First-principles data

Ag2BaF4 (space group Pnma), (001) slab by r2SCAN → ionization potential (IP) 5.9 eV
fresnoite (TiBa2Si2O8), (100) slab by r2SCAN → ionization potential (IP) 5.9 eV
LiAlS2 (space group Pna21), (010) surface by r2SCAN → ionization potential (IP) 6.7 eV
NiGeO3 (space group R-3), (0001) slab by r2SCAN+U → ionization potential (IP) 5.8 eV
Ba2GeTe4 (space group P21/m), (10-1) slab by r2SCAN → ionization potential (IP) 4.0 eV
Mn2CaO4 (space group Pbcm), (100) slab by r2SCAN → ionization potential (IP) 3.0 eV
ScTlS2 (space group P63/mmc), (0001) slab by r2SCAN → ionization potential (IP) 4.3 eV
TaCu3Se2S2 (space group Cmm2), (110) slab by r2SCAN → ionization potential (IP) 4.7 eV
zinc blende HgTe, (100) slab by r2SCAN+rVV10 → ionization potential (IP) 5.1 eV; vs measured: HgTe (F-43m): ionisation energy 5.5 eV (photoelectric threshold)
PrRbO2 (space group R-3m), (10-14) slab by r2SCAN (remark: 4f levels left out) → ionization potential (IP) 3.6 eV
Mg2InSbN4 (space group Pmn21), (010) surface by r2SCAN → ionization potential (IP) 5.1 eV
orthorhombic CaF2, (011) slab by r2SCAN → ionization potential (IP) 8.4 eV; vs measured: CaF2 (Fm-3m): ionisation energy 11.96 eV (printed as work function, Fermi energy plus half the gap)
WZr3N6 (space group Cmc21), (110) slab by r2SCAN → ionization potential (IP) 5.4 eV
In3ScS6 (space group I41/amd), (001) slab by r2SCAN → ionization potential (IP) 6.2 eV
Mn2Co2MgO8 (space group Imm2), (110) slab by r2SCAN → ionization potential (IP) 5.9 eV
TaSr3Sb3O (space group Pnma), (001) slab by r2SCAN+rVV10 → ionization potential (IP) 4.2 eV
La2NiPtO6 (space group P21/c), (011) surface by r2SCAN → ionization potential (IP) 4.3 eV
half-Heusler BiRhZr, (110) slab by r2SCAN → ionization potential (IP) 4.0 eV
In2AlSb3 (space group I-4m2), (116) surface by r2SCAN → ionization potential (IP) 4.9 eV
chalcopyrite-type SnZnSb2, (110) slab by r2SCAN+rVV10 → ionization potential (IP) 4.7 eV
Y2O2Te (space group C2/c), (100) slab by r2SCAN → ionization potential (IP) 6.2 eV
Si2Se (space group P21212), (001) slab by r2SCAN+rVV10 → ionization potential (IP) 4.7 eV
Mg(BrO3)2·H2O (space group P21/c), (011) slab by r2SCAN → ionization potential (IP) 7.4 eV
TaI2Cl2 (space group Immm), (011) slab by r2SCAN+rVV10 → ionization potential (IP) 6.1 eV